Calculated properties

r2SCAN gives a Zn atom (bonded to 6 O; to 5 O without the defect; 3.22 Å from the defect) at an O vacancy holding one H (charge +1; as H on metal; the missing O was bonded to 1 In, 1 Ga and 2 Zn; nearest metals Ga at 1.9 Å, Zn at 2.3 Å, Zn at 2.4 Å, In at 2.5 Å and Zn at 3.2 Å) in amorphous InGaZnO4 (remark: not checked against measurements; a learned potential made the glass; without the cell's charged background, about 0.2 eV higher per unit of positive charge; with the core hole its sign may differ) an initial-state ΔBE(Zn 1s) vs. the Zn mean in the defect-free film of -0.68 eV and an initial-state Zn 1s core-level shift (CLS) from the same atom's binding energy in the pristine structure of -0.14 eV.